First-principles data

La8CoIn2 (C2/m) by r²SCAN → electrons per atom (filled shells, La 5d) 2.3, band centre from the Fermi level (filled shells, La 5d) -1.29 eV, electrons per atom (filled shells, La 4f) 0.2, band centre from the Fermi level (filled shells, La 4f) -0.97 eV, electrons per atom (filled shells, Co 3d) 7.8, band centre from the Fermi level (filled shells, Co 3d) -1.82 eV